First-principles data

HSE06 gives the tetragonal PbB2Se4 (100) surface [No. 97] (3.7 Å film) a calculated smallest direct gap of 1.423 eV.
HSE06 gives the rhombohedral Ga4BAs4Sb (11-20) surface [No. 160] (5.9 Å film) a calculated smallest direct gap of 0.773 eV.
rev-vdW-DF2 predicts that the rhombohedral LiSnBr3 (11-20) surface [No. 161] (14.4 Å film) has a calculated smallest direct gap of 2.800 eV.
HISS predicts that the orthorhombic ordered Si0.5Ge0.25Sn0.25 (110) surface [No. 42] (13.0 Å film, hydrogen-capped) has a calculated smallest direct gap of 1.630 eV.